With rev-vdW-DF2, we obtain for Pd adatom on a free-standing 1H-NbS2 monolayer with a V_S2 column vacancy (top and bottom S of the same column missing) (adsorption site, 46-atom periodic sheet) a Φ (atom side) of 5.98 eV.
With r2SCAN+rVV10, we obtain for an inhibitor layer of 3-hexyne (bound by hexyne → C6H9* + ½ H2) on clean (110) facet of W (0.7 molecules per nm² in a 1.48 nm² surface cell) a work function φ of 4.45 eV.
Calculations on an atomic O adlayer on the Mo/Si-terminated (110) surface of tetragonal MoSi2 (periodic surface cell of 1.25 square nanometres) with rev-vdW-DF2 yield a work function at a coverage of 11.2 per nm² of 5.59 eV, an average Bader charge per adsorbate at a coverage of 11.2 nm⁻² of -1.55 e, a work function at a coverage of 13.6 per nm² of 5.93 eV, an average Bader charge per adsorbate at a coverage of 13.6 nm⁻² of -1.54 e, a work function at a coverage of 16.8 per nm² of 6.23 eV and an average Bader charge per adsorbate at a coverage of 16.8 nm⁻² of -1.54 e.
Calculations on a full inhibitor layer of bis(dimethylamino)dimethylsilane (bound by SiMe2(NMe2)2 → SiC6H17N2* + ½ H2) on bare Ru(0001) (1.57 nm² cell, 1.9 molecules per nm²) with r2SCAN+rVV10 yield a work function φ of 2.97 eV.
With RPBE on rescaled PBEsol geometries, we obtain for a suspended (111)-oriented film, 1.2 nm in thickness, of Co [Fm-3m, #225] (6 ML thick) (remark: this method missed its lab check on elements' work functions) an electron work function of 4.80 eV.
With rev-vdW-DF2, we obtain for CH2CHCHCH2 adsorbed on Ir(211) (periodic surface cell of 1.09 square nanometres) a work function at a coverage of 0.9 per nm² of 4.85 eV, an average Bader charge per adsorbate at a coverage of 0.9 nm⁻² of -0.15 e, a work function at a coverage of 1.8 per nm² of 4.39 eV, an average Bader charge per adsorbate at a coverage of 1.8 nm⁻² of -0.21 e, a work function at a coverage of 2.7 per nm² of 4.21 eV and an average Bader charge per adsorbate at a coverage of 2.7 nm⁻² of -0.25 e.
Calculations on an unsupported nanowire of diameter 0.45 nm with its axis along [10-10], made of NbSi2 (niobium silicide) [P6_222, #180] (9-atom Nb3Si6 repeat unit) with PBEsol on rescaled r2SCAN geometries (remark: this method missed its lab check on elements' work functions; partly reconstructed from the ideal cut) yield an electron work function of 4.56 eV.
With DFT-r2SCAN, we obtain for a suspended (0001)-oriented film, 0.8 nm in thickness, of MoP (molybdenum phosphide) [P-6m2, #187] (5 atomic planes, Mo termination on each side, ordered N adsorption on the top surface at 5.5 atoms nm⁻²) (remark: this method missed its lab check on elements' work functions) an average work function of the top and bottom surfaces of 4.47 eV.